Calculated properties

Task: estimate the r2SCAN+D3(BJ) result for a sheet of SnSSe (2L, parallel, top-layer Se over bottom-layer Sn) (remark: doubtful).
Answer: conduction band minimum below the vacuum level 5.70 eV

Q: What does r2SCAN+D3(BJ) give for a sheet of SnS2 (two layers, turned 180°, S over a deeper S)?
A: The conduction band minimum below the vacuum level is 5.21 eV.

Q: What does HSE06 give for a sheet of WTe2 (tungsten ditelluride) (2L, θ = 180°, Te-over-hollow registry)?
A: The conduction band minimum below the vacuum level is 3.41 eV.

Task: estimate the PBE+D3(BJ) result for a sheet of ScSbTe3 (2L, parallel, top-layer Te over bottom-layer Sb) (remark: doubtful).
Answer: conduction band minimum below the vacuum level 3.36 eV

Task: estimate the rev-vdW-DF2 result for a sheet of WS2.
Answer: conduction band minimum below the vacuum level 3.96 eV

Q: What does r2SCAN give for a sheet of SnSb2Te4 (2L, parallel, top-layer Te over bottom-layer Sb)?
A: The conduction band minimum below the vacuum level is 4.17 eV.

Q: What does PBE give for a sheet of WSSe (two layers, turned 180°, S over a hollow) (remark: doubtful)?
A: The conduction band minimum below the vacuum level is 3.22 eV.

Q: What does PBE+D3 give for a sheet of GaTe (gallium telluride) (2L, θ = 180°, Te-over-hollow registry)?
A: The conduction band minimum below the vacuum level is 3.96 eV.